{"compound": "the aqueous cleavage of the Ga-O bond of Ga(OH)2(H2O)-OGa(OH)2(H2O) (a cluster model of Ga2O3) by two HF", "system": "3 further explicit waters, etchant at 1 mol/L, its parts already together, a path on which the metal first binds the new group", "method": "ωB97M-V/SMD//B3LYP-D4", "remark": "this method missed its lab check; includes the metal's uptake of water; the metal may hold too few waters; forms with a further bridge, which can be much lower, were left out", "ΔG of the reactant complex vs. separated reactants (25 °C) [kJ mol⁻¹]": -14.0, "relative Gibbs energy of TS1 (Ga-F formation, 25 °C, separated reactants taken as zero) [kJ mol⁻¹]": 4.3, "relative Gibbs energy of intermediate 1 (bond intact, new group other than H2O on the metal center, 25 °C, separated reactants = 0) [kJ mol⁻¹]": -36.8, "free energy of the second transition state (formation of the Ga–F bond) relative to the isolated reactants at 25 °C [kJ mol⁻¹]": -10.8, "ΔG(separated reactants → Int2) at 25 °C, with the bond still intact and a new ligand other than water on the metal [kJ mol⁻¹]": -71.9, "Gibbs energy ΔG of the Ga–O bond-breaking transition state TS3 at 25 °C referenced to infinitely separated reactants [kJ mol⁻¹]": -23.5}
{"compound": "amorphous In-Ga-Zn-O (In:Ga:Zn = 5:1:3)", "system": "O atom (bonded to 3 In and 1 Zn; 2.69 Å from the defect) at an O vacancy holding two H (charge +2; as one H on metal and a hydroxyl; the missing O was bonded to 3 In and 1 Ga; nearest metals Ga at 1.8 Å, In at 2.3 Å, In at 2.3 Å, In at 2.3 Å and In at 3.5 Å)", "method": "HSE06 on r2SCAN geometries", "remark": "such values missed their lab check; a learned potential made the glass", "¹⁷O quadrupolar coupling constant C_Q [MHz]": 2.93}